Relaxed structures from a DFT study of a 4-layer stack of GaSe in AbbA BccB CbbC AccA stacking; sites lettered from the bottom, anions in capitals

They can include metastable forms, forms that only their symmetry keeps from distorting, and reference structures, such as a clean host or a free molecule. Many lattices were held, and may come from another functional.

A free-standing sheet (8 Ga and 8 Se atoms), relaxed in r2SCAN+rVV10:
16
Lattice="3.2484 -1.8754 0 3.2484 1.8754 0 0 0 43" pbc="T T F"
Se 0 0 7.013
Ga 2.166 0 8.176
Ga 2.166 0 10.608
Se 0 0 11.771
Se 2.166 0 15.078
Ga 4.331 0 16.241
Ga 4.331 0 18.673
Se 2.166 0 19.836
Se 4.331 0 23.164
Ga 2.166 0 24.327
Ga 2.166 0 26.759
Se 4.331 0 27.922
Se 0 0 31.229
Ga 4.331 0 32.392
Ga 4.331 0 34.824
Se 0 0 35.987

A free-standing sheet (8 Ga and 8 Se atoms), relaxed in rev-vdW-DF2:
16
Lattice="3.2759 -1.8914 0 3.2759 1.8914 0 0 0 43" pbc="T T F"
Se 0 0 7.038
Ga 2.184 0 8.22
Ga 2.184 0 10.671
Se 0 0 11.856
Se 2.184 0 15.061
Ga 4.368 0 16.244
Ga 4.368 0 18.695
Se 2.184 0 19.879
Se 4.368 0 23.121
Ga 2.184 0 24.305
Ga 2.184 0 26.756
Se 4.368 0 27.939
Se 0 0 31.144
Ga 4.368 0 32.329
Ga 4.368 0 34.78
Se 0 0 35.962

A free-standing sheet (8 Ga and 8 Se atoms), relaxed in optB86b-vdW:
16
Lattice="3.2677 -1.8866 0 3.2677 1.8866 0 0 0 43" pbc="T T F"
Se 0 0 7.036
Ga 2.178 0 8.222
Ga 2.178 0 10.668
Se 0 0 11.856
Se 2.178 0 15.061
Ga 4.357 0 16.246
Ga 4.357 0 18.693
Se 2.178 0 19.88
Se 4.357 0 23.12
Ga 2.178 0 24.307
Ga 2.178 0 26.754
Se 4.357 0 27.939
Se 0 0 31.144
Ga 4.357 0 32.332
Ga 4.357 0 34.778
Se 0 0 35.964

A free-standing sheet (8 Ga and 8 Se atoms), relaxed in LDA:
16
Lattice="3.2099 -1.8532 0 3.2099 1.8532 0 0 0 43" pbc="T T F"
Se 0 0 7.344
Ga 2.14 0 8.511
Ga 2.14 0 10.915
Se 0 0 12.086
Se 2.14 0 15.183
Ga 4.28 0 16.352
Ga 4.28 0 18.757
Se 2.14 0 19.928
Se 4.28 0 23.072
Ga 2.14 0 24.243
Ga 2.14 0 26.648
Se 4.28 0 27.817
Se 0 0 30.914
Ga 4.28 0 32.085
Ga 4.28 0 34.489
Se 0 0 35.656
